C6H10S (C2/c, no. 15) by r2SCAN+SOC => valence spin splitting 0.00 meV, valence spin splitting coefficient α 0.00 eV Å, conduction spin splitting 0.00 meV, conduction spin splitting coefficient α 0.00 eV Å
AgNiTe2 (R-3m, no. 166) by r²SCAN => interband ε2 (3 eV) 8.6, interband ε2 (5 eV) 5.9
K2PaCl6 (C2/m, no. 12) by HSE => computed band gap 3.41 eV
Ba3Pd2As2 (Immm) by r2SCAN+rVV10 => elastic constant (C44) 16.5 GPa, elastic constant (C55) 12.3 GPa, elastic constant (C66) 18.8 GPa
TaCrCo (Imma, no. 74) by r²SCAN => formation energy -0.02 eV per atom
LaFe2Al3 (Cmcm, no. 63) by r²SCAN => plasma frequency 1.70 eV, rms Fermi velocity 1.79 ×10⁵ m/s, resistivity times mean free path 33.7 ×10⁻¹⁶ Ω m², lowest plasma frequency 1.57 eV, highest plasma frequency 1.92 eV, resistivity times mean free path along best axis 25.3 ×10⁻¹⁶ Ω m²
Ba2Mn3O8 (C2/m, no. 12) by r2SCAN+U => bulk modulus 121 GPa
Dy4MgRh (F-43m) by r²SCAN => absorption of a small sphere in water (400 to 700 nm) 16 μm²/μm³, absorption of a small sphere in water (700 to 1350 nm) 5.8 μm²/μm³